Computed values

RPBE on rescaled r2SCAN geometries predicts that an extra O atom in amorphous Ta50N32O18 (in one cell, at the highest saddle of the easiest endless path, with nearby atoms Ta 1.93, Ta 1.97, Ta 2.30, Ta 2.41 Å away, without zero-point energy) (remark: not checked against measurements; the glass itself settled at a site, which makes this unsure; a most stable site has a host atom moved to another place, and a lower one may have been missed; the chain of hops may not join up in DFT; exchange with the host's own atoms wasn't searched, and may be easier; for H in metallic glasses such barriers are mostly above the measured ones; a learned potential made the glass) has a diffusion energy barrier of 1.72 eV.